DFT results

Within r²SCAN, interstitial O at the coincidence interface of Al3Sc(111) with O-terminated α-quartz SiO2(0001) (most stable site, one solute atom per 0.87 nm², matched at 3:4 surface cells, rotated by 30°, SiO2 strained by 1.7% and 1.7%) (remark: an idealized interface, with no sites tried inside the SiO2; the partner has distorted; a lower structure may exist) is found to have a shortest O-Al distance from the solute of 1.89 Å, a shortest O-Sc distance from the solute of 2.00 Å, a Bader charge of the O solute of -1.50 e and a Voronoi volume of the O solute of 14.9 Å³.
Within r²SCAN, an interstitial O atom at the Σ9 (221)[1-10] symmetric tilt boundary of CsCl-structured RuAl (most energetically favourable site, 1 impurity atom per 0.80 nm²) is found to have a shortest O-Al distance from the solute of 1.85 Å, a shortest O-Ru distance from the solute of 2.11 Å, a Bader charge of the O solute of -1.44 e, a Hirshfeld magnetic moment of the O solute of 0.00 μB and a Voronoi volume of the O solute of 10.5 Å³.
Within r²SCAN, interstitial O at the Σ3 (112)[1-10] symmetric tilt grain boundary in L12 Al3Sc (most stable site, one solute atom per 1.64 nm²) is found to have a shortest O-Al distance from the solute of 1.82 Å, a shortest O-Sc distance from the solute of 2.08 Å, a Bader charge of the O solute of -1.75 e and a Voronoi volume of the O solute of 11.8 Å³.
Within r²SCAN, interstitial O at the coincidence interface of NiAl(110) with O-terminated α-quartz SiO2(0001) (energetically preferred site, 1.74 nm² of interface per solute atom, 15:8 surface cells matched at 30°, mismatch strain of 2.9% and 0.8% taken up by SiO2) (remark: an idealized interface, with no sites tried inside the SiO2; the partner has distorted) is found to have a shortest O-Al distance from the solute of 1.84 Å, a shortest O-Ni distance from the solute of 1.97 Å, a Bader charge of the O solute of -1.68 e and a Voronoi volume of the O solute of 10.3 Å³.